DFT results

Compound & Symmetry & System & Theory & Remark & Substitution energy E_sub [eV] \\
\hline
defect chalcopyrite ZnGa2Te4 & I-4 & In substituting for Ga (site 1 of 2), 1 in 10 & MACE-MPA-0 (machine-learned potential) & - & 0.04 \\
YTaC2 & R-3m & Ta-site Nb, 1 out of 7 & r2SCAN & - & 0.29 \\
SnGe & R-3m & Sn-site Mn, 1 out of 14 & MACE-MPA-0 (machine-learned potential) & - & 1.18 \\
AlBN2 & P3m1 & Al-site Fe, doped at 1 in 9, biaxially strained by -1.6% in the (0001) plane & PBEsol & - & 3.90 \\
YB6 & Pm-3m & Y-site Lu, 1 out of 8 & r2SCAN & - & 0.83 \\
Pb4CdSnTe6 & P-3m1 & Pb-site In (site 2 of 2), 1 out of 12 & r2SCAN & doubtful: it includes the strain energy of another functional's geometry & 0.44 \\
Y2Sc3N5 & C2/m & C substituting for N (next to 3 Sc and 3 Y), 1 in 15 & SevenNet-l3i5+D3(BJ) (machine-learned potential) & - & 3.42 \\
WB4 & Immm & W-site Ta, doped at 1 in 6, biaxially strained by +1.5% in the (001) plane & PBEsol & - & 0.06 \\
rutile-type SiO2 & - & Si-site B, 1 out of 8 & LDA & doubtful: it includes the strain energy of another functional's geometry & 5.40 \\
InGa2AlO6 & R3 & In-site Pb, 1 out of 4 & LDA & doubtful: it includes the strain energy of another functional's geometry & 2.73 \\
SnSi4C5 & R3m & N substituting for C (site 4 of 5), 1 in 15 & SevenNet-l3i5 (machine-learned potential) & - & -1.10 \\
AgMnPO4 & P-1 & P-site Sn (site 1 of 2), 1 out of 4 & TPSS & doubtful: it includes the strain energy of another functional's geometry & 3.42 \\
ZrTa2C3 & P-3m1 & Zr-site Ti, 1 out of 4 & SevenNet-0 (machine-learned potential) & - & 0.10 \\
GeSi5N8 & I-4 & O substituting for N (next to 1 Ge and 2 Si), 1 in 16 & PBE & - & -0.43 \\
CoCuAl2 & P4/mmm & Al-site Cd, 1 out of 16 & PET-OMat-S (machine-learned potential) & - & 1.55 \\
CoAgAl4 & R-3m & Co-site Ga, 1 out of 4 & LDA & doubtful: it includes the strain energy of another functional's geometry & 0.73 \\